Computed values

HSE06 predicts that CoCd4 (space group I4/m) has an enthalpy of formation of 0.28 eV atom⁻¹.
r2SCAN gives InPd (space group R-3m) a density of states N(E) averaged over approximately EF ± 0.4 eV of 0.325 states/eV per atom.
TM gives ReCoB2 (space group Amm2) a density of states N(E) averaged over approximately EF ± 0.2 eV of 0.539 states/eV per atom and an average Fermi velocity of 2.930 10⁵ m/s.
HISS predicts that CuYOTe (space group P4/nmm) has an electron effective mass m* of 0.96 m₀.